Simulation summary

Formula & Case & Functional & Remark & Result \\
\hline
Ti_Si defect near the polar-face SiO$_{2}$/4H-SiC interface & site bound to 4 C in 4H-SiC, 1.3 Å from interface 2, where its (000-1) carbon face meets SiO$_{2}$ & hybrid DFT (HSE06) & one site in one model; includes a wider rearrangement of the stack; its depth differs with its charge & effective correlation energy U (negative for negative-U behavior), charge state -1 -0.63 eV \\
V_O near the interface of orthorhombic HfO$_{2}$ with its (100) face on amorphous SiO$_{2}$ & 0.3 Å into orthorhombic HfO$_{2}$ from interface 1, site bonded to 2 Hf + 1 Si & TASK & one site in one model; includes a wider rearrangement of the stack; the same calculation in HSE06 missed its lab check & effective correlation energy U (negative for negative-U behavior), charge state +1 -2.00 eV; effective correlation energy U (negative for negative-U behavior), charge state 0 2.29 eV \\
interstitial H near the interface of SiO2 on Si(001) (model 2) & 1.3 Å into the Si from interface 1, bonded to 2 Si at charge +1, bonded to 1 Si at charge -1 & HISS & one site in one model; the same calculation in HSE06 missed its lab check & effective correlation energy U (negative for negative-U behavior), charge state 0 0.55 eV \\